First-principles data

Calculations on BaSrFe4O8 (P-31m) with r2SCAN+U yield an incompressibility of 95 GPa.
With r2SCAN+rVV10, we obtain for the (110) surface of K2BeSnTe4 (I-42m) (remark: may be polar) a surface energy γ of 0.66 J/m^2.
With r²SCAN, we obtain for BaLa2Sc2O7 (110) (I4/mmm) a surface energy γ of 1.18 J/m^2.
With r²SCAN, we obtain for Nb3W2Mo4 (I4/mmm) an elastic shear modulus of 100 GPa and an E-modulus of 264 GPa.
Calculations on Ag23Cu(PO4)8 (I-4) with HSEsol yield a mass per unit volume of 6.51 g/cm3 and a decomposition energy ΔEd (compound minus competing phases) of 25 meV atom⁻¹.
With r²SCAN, we obtain for Hf2CuSi2 (C2/m) an elastic shear modulus of 101 GPa and an E-modulus of 250 GPa.
Calculations on Co2Ge (Pnma) with r²SCAN yield a heat of formation of 0.01 eV per atom.
Calculations on Ni4SiP (Pnma) with r²SCAN yield a heat of formation of -0.50 eV per atom.
Calculations on Li3La2(BO3)3 (001) (P21/c) with r²SCAN yield a surface energy γ of 0.96 J/m^2.
Calculations on the neutral arsenic vacancy in CoAsS (P213) with r²SCAN yield a net magnetic moment of the vacancy supercell relative to the pristine supercell of 1 μ_B.
With derived from HSE06, and from the study of doping limits (r2SCAN+rVV10, against HSE06's band edges), we obtain for Cu2CdGeTe3S (Cm) a separation of the n-type and p-type Fermi-level pinning energies of 0.58 eV.
With r²SCAN, we obtain for Y5Ir3 (P63/mcm) a mass per unit volume of 9.07 g/cm3, a decomposition energy ΔEd (compound minus competing phases) of 49 meV atom⁻¹, an energy of cohesion of 6.03 eV per atom and a DOS at EF of 0.59 per eV per atom.
Calculations on the (0001) surface of LiSmS2 (R-3m) with r²SCAN (remark: may be polar) yield a surface energy γ of 1.20 J/m^2.
With r2SCAN+rVV10, we obtain for Sc3Cu2Ga (01-11) (P-3m1) a surface energy γ of 1.64 J/m^2.
Calculations on Sn15GeO32 (010) (Fmmm) with r²SCAN yield a surface energy γ of 1.37 J/m^2.
Calculations on Ba5Ga6O14 (110) (Cmc21) with r²SCAN (remark: perhaps lowered by a distortion) yield a surface energy γ of 0.77 J/m^2.